DFT results

crystal; functional; interfacial energy γ [J m-2]
Sn4As3/4H-SiC(000-1) interface; r²SCAN; 1.49
Nb on Ge(110); r²SCAN; 0.39
ScPt3/diamond(001) interface; r²SCAN; 4.36
MoSi2/Si(111) interface, with Sb segregation; r²SCAN; 1.73
CaGe/ZnO(000-1) interface; r²SCAN; -0.88
Mo3Si on Si(111), with segregated Ti; r²SCAN; 0.55
PdGa/CdSe(0001) interface; r²SCAN; 0.98
TiSi/diamond(110) interface; r²SCAN; 3.30
Hf2Ga/GaP(001) interface; r²SCAN; 0.04
TaNi3/ZnO(0001) interface; r²SCAN; 0.57
V3Rh/CdZnTe2(110) interface; r²SCAN; 1.56
YIr on 6H-SiC(000-1); r²SCAN; 1.21
ScPd3/ZnSe(110) interface; r²SCAN; 0.02
Zn/β-Ga2O3(001) interface; r²SCAN; 1.21
Hf5Si3 on Si(001), with segregated Bi; r²SCAN; 1.02
TaNi3/AlGaN2(0001) interface; r²SCAN; 2.68